DFT results

SCAN predicts that the (010) surface of InI (Cmcm) (12.4 Å film) (remark: doubtful: it includes the strain energy of another functional's geometry) has a γ_surf of 0.10 J m-2.
PBEsol gives MgHf₂O₅(001) (Cmcm, #63) (15.5 Å thin film) a γ_surf of 1.84 J m-2.
PBEsol predicts that magnesium silicon nitride(112̄0) (P3m1, #156) (7.7 Å thin film) has a γ_surf of 1.03 J m-2.
PBEsol gives elemental tin(111) (Fm3̄m, #225) (8.2 Å thin film) a γ_surf of 0.43 J m-2. As measured, Sn (I41/amd) has a mean surface energy of 0.685 J/m² (at the melting point).
r2SCAN+rVV10 gives PbCdTe₂(112̄0) (R3̄m, #166) (4.5 Å thin film) a γ_surf of 0.29 J m-2.
PET-OMat-S (machine-learned potential) gives the (100) surface of FeNi2 (I4/mmm) (6.3 Å film) a γ_surf of 2.45 J m-2.
PBEsol gives hcp elemental lithium(0001) (P6₃/mmc, #194) (5.0 Å thin film) a γ_surf of 0.54 J m-2.
SevenNet-0+D3(BJ) (machine-learned potential) predicts that 2H-copper indium oxide(112̄0) (P6₃/mmc, #194) (4.9 Å thin film) has a γ_surf of 1.02 J m-2.
PET-OMat-S (machine-learned potential) predicts that Zr₂AlN MAX phase(101̄0) (5.6 Å thin film) has a γ_surf of 1.80 J m-2.
LDA gives wurtzite magnesium telluride(101̄0) (P6₃mc, #186) (16.0 Å thin film) (remark: doubtful: it includes the strain energy of another functional's geometry) a γ_surf of 0.38 J m-2.
MEAM (force field) predicts that Pd₂Ni₃(001) (Immm, #71) (13.5 Å thin film) has a γ_surf of 1.82 J m-2.
PET-OMat-S (machine-learned potential) gives the (110) surface of Fe2CoPd (P4/mmm) (5.8 Å film) a γ_surf of 2.00 J m-2.